Calculated properties

compound	theory	energy referenced to the starting point [eV]
Si: silicon with 1 Ge and 1 P added, and 3 Si removed, in charge state −2, structure 45a73f	PBEsol	0.43